Calculated properties

crystal	symmetry	system	functional	remark	result
WVS4	P-6m2	P substituting for S (next to 3 V), 25% P	PBE+D3(BJ)	-	cell length a 3.104 Å; lattice parameter c 11.87 Å; average distance from the dopant site to its 3 nearest neighbors 2.433 Å; relative change in mean atomic volume -2.698 %
CoFe	Cmmm	(100) facet, slab thickness = 8.3 Å	DFT-PBEsol	-	total magnetic moment per atom 2.24 μB/atom
Ni2MnGa	I4/mmm	(100) surface, 5.6 Å film	DFT-PBE	-	work function φ 4.40 eV
CuLi2S4V	P-42m	Ti dopant on a vanadium site (Ti_V), 1 in every 4 substituted	DFT-PBEsol	-	cell length a 5.897 Å; lattice parameter c 5.337 Å; average distance from the dopant site to its 4 nearest neighbors 2.249 Å; relative change in mean atomic volume 0.969 %
Al3N2P	P3m1	-	AM05	-	K0 124 GPa
Ge2TeS	-	sheet	SCAN	doubtful: it includes the strain energy of another functional's geometry	ΔE_mix vs. isostructural 2D GeS and 2D GeTe 31.50 meV atom⁻¹
CrB-type calcium monosilicide	-	Sb dopant on a Si site (Sb_Si), 1 in every 16 substituted	DFT-PBEsol	-	DOS within ~0.4 eV of EF 0.449 states/eV per atom
Ga8S3Se5	Cm	-	PBE+D3(BJ)	-	volume 23.5 A^3/atom